Calculated properties

With HSE06+D3, we obtain for GaHg2AgTe4 [I-42m, no. 121] a magnetic moment per atom of 0.00 μB/atom. Calculations on CuAlOS [P4/nmm] with DFT-r2SCAN yield a magnetic moment per atom of 0.00 μB/atom.